DFT results

Compound	Space group	Case	Functional	Remark	Result
initially bare TiN(100), then modified (N replaced by O: 8.4 per nm²)	-	recoil ejection of Ti from the surface, kick along the outward normal to the Ti atom, which has 2 Ti-N and 3 Ti-O bonds to the surface and lies 0.36 Å below the highest atom, 0.71 nm² cell at 0 K	r2SCAN+rVV10 on r2SCAN geometries	not checked against measurements; the free atom's calculated spin isn't the real one's	neutral Ti removal energy at frozen geometry 7.26 eV
ordered Hf0.5Zr0.5O2	Pc	missing Zr atom, net magnetization 0 μB (q = 0), 1 μB (q = -1)	DD-r2SCAN	the same atoms are lower as another defect; a lower electronic state was found; such values missed their lab check	energy released on relaxing charge state 0 from the equilibrium geometry of charge state -1 to its own 2.47 eV; energy released on relaxing charge state -1 from the equilibrium geometry of charge state 0 to its own 4.30 eV
Si-I	-	substitutional Au neighboring the H interstitial, charge -1, spin 1/2, about C1 symmetry, nucleus: Si with 3 Si at 2.32 to 2.34 Å, 1 H at 2.40 Å and 1 Au at 2.41 Å, 4.08 Å from the atom with the most spin	hybrid DFT (HSE06)	rough, as it's sensitive to the k-mesh; the isotropic part lacks core polarization	²⁹Si principal hyperfine coupling constant (smallest in magnitude) 23.9 MHz; ²⁹Si principal hyperfine coupling constant (intermediate in magnitude) 25.6 MHz; largest-magnitude principal value of the ²⁹Si hyperfine tensor 29.0 MHz
the gas-phase ion-pair formation e⁻ + AlH2(tBu) → AlH2⁻ + tBu⁺ + e⁻	-	-	CCSD(T)//ωB97X-D3(BJ)	not checked against measurements	thermochemical onset at 0 K 8.64 eV
Al solute at the Σ3 (111)[1-10] STGB in fcc Rh	-	0.75 nm² per solute atom	DFT (r2SCAN)	not checked against measurements; the host has moments that may be an artifact	segregation energy to the free surface, referenced to a substitutional solute in bulk Rh, most favourable site on either fracture surface (negative favours segregation) -0.29 eV
the gas-phase dissociative electron attachment e⁻ + InH3(NH3) → InH2(NH3)⁻ (as loosely held pieces) + H	-	-	B2GP-PLYP-D3(BJ)//ωB97X-D3(BJ)	not checked against measurements	thermochemical onset at 0 K 2.12 eV
hydroxylated monoclinic ZrO2(-111), with 4.5 bridging OH per nm²	-	C atom (bonded to 2 H, C and S) of intact adsorbed EtSH, coverage 0.75 per nm²	r2SCAN ΔSCF on r2SCAN+rVV10 geometries	not checked against measurements; at best metastable, as a reacted form is lower	core-level C 1s binding-energy shift (relative to C bonded to 2 H, C and S in gaseous EtSH) -1.13 eV; initial-state part of the C 1s shift (relative to C bonded to 2 H, C and S in gaseous EtSH) 0.19 eV; final-state (screening) part of the C 1s shift (relative to C bonded to 2 H, C and S in gaseous EtSH) -1.32 eV
surface reaction OH_ad → H_ad + O_ad on the Al termination of γ-TiAl(110)	-	-	RPBE//rev-vdW-DF2	not checked against measurements	reaction energy relative to isolated adsorbed species, without coadsorbate interactions -1.02 eV
baddeleyite-type HfO2	-	Ta interstitial, net magnetization 1 μB (q = +2), 0 μB (q = +1)	hybrid DFT (HSE06)	the host also self-traps holes; such energies were too low in their lab check	vertical luminescence energy for valence-band hole capture, initial defect charge +1 3.36 eV; vertical valence-band-to-defect transition energy, initial charge +2 4.86 eV
B-Gd co-doped wurtzite AlN with 16.7% B and 16.7% Gd on the cation sites	-	zero pressure, one Al32B8Gd8N48 SQS, single-domain state	DFT-LDA	not checked against measurements	piezoelectric stress coefficient e33 1.89 C/m²; piezoelectric stress coefficient e31 -0.49 C/m²; piezoelectric stress coefficient e15 -0.41 C/m²; effective piezoelectric stress coefficient e31,f of a clamped film -1.25 C/m²
4H-SiC with SiO2 films on its polar faces (model 2)	-	model's 81 C atoms bonded to four Si in the 4H-SiC in a stack	PBEsol on HSE06 geometries	atoms' shifts narrowly missed their lab check; one small model of the interface	mean initial-state C 1s binding-energy shift (relative to the mean line inside the 4H-SiC) -0.02 eV; lowest initial-state C 1s binding-energy shift (relative to the mean line inside the 4H-SiC) -1.47 eV; highest initial-state C 1s binding-energy shift (relative to the mean line inside the 4H-SiC) 0.32 eV
OH-terminated amorphous SiO2 (4.1 OH nm⁻²)	-	reaction O-H* + MoO2Cl2 → O-MoO2Cl* + HCl at a full inhibitor layer of butyltrihydroxysilane (bound by Si(nBu)(OH)3 + H* → SiC4H11O2* + H2O; 2.8 per nm²), less one molecule per cell,, in-plane cell area 1.45 nm², pressure of the gas 10 Pa	transition-state theory on ωB97M-V//r2SCAN+rVV10	not checked against measurements; one patch of a glass that a learned potential made; the slab has a lower form; with estimated vibrations	Arrhenius activation energy of the surface reaction starting from the adsorbed state at 400 °C 0.59 eV; log10 of the forward rate constant from the adsorbed state (s⁻¹) at 400 °C 8.8; base-10 logarithm of the reverse rate coefficient in s⁻¹ at 400 °C 9.0; k_B T² d ln k_des/dT for the gaseous product at 400 °C 0.42 eV; log10 of the first-order rate constant for desorption of the gaseous product in s⁻¹ at 400 °C 13.1; lg of the reactive collision probability at the surface at 400 °C -1.7
the Σ53 (720)[001] symmetric tilt grain boundary in fcc Cu	-	-	PBEsol + Landauer transport	the same calculation in r2SCAN missed its lab check	resistance-area product 0.138 fΩ m²; average probability of electron reflection 13.6 %; Landauer G/A 0.9868 ×10¹⁵ S/m²
water interstitial (H2O or 2 OH) in amorphous In-Ga-Zn oxide of atomic ratio In:Ga:Zn = 10:1:1	-	at a site beside a void where it rests at charge 0 as two hydroxyls, with O bonded to Zn at 2.11 Å, In at 2.16 Å, In at 2.26 Å, and O bonded to Zn at 2.10 Å, In at 2.14 Å, In at 2.39 Å, Fermi level at the conduction band minimum, against water vapour	DFT (r2SCAN)	a learned potential made the glass; not checked against measurements, and a related check on crystals missed; without dispersion; one site in one model	defect formation energy, q = 0 -1.32 eV
amorphous InGaZnO4 of low density (5.53 g/cm³)	-	Zn atom (bonded to 4 O at 1.91 to 2.03 Å), defect-free, quenched sample 8	r2SCAN with semicore states	such values missed their lab check; a learned potential made the glass	nuclear quadrupole coupling constant C_Q of ⁶⁷Zn -17.7 MHz
zinc blende InP	F-43m	vacancy-mediated Ge diffusion on the In sublattice, path: the lowest for long-range travel, charge -2	DD-r2SCAN	the same calculation in r2SCAN missed its lab check	activation volume for migration (positive when the barrier increases with pressure) -0.7 Å3; strain derivative of the migration barrier for biaxial strain in the (001) plane (tensile positive), minimum over orientations -55 meV/%; maximum ∂E_m/∂ε_biax over orientations, (001) plane, tensile strain positive 119 meV/%; (∂E_m/∂ε)_min over orientations, uniaxial stress along [110], tension positive -31 meV/%; highest change in migration barrier per unit tensile strain over all orientations, uniaxial stress along [110] 66 meV/%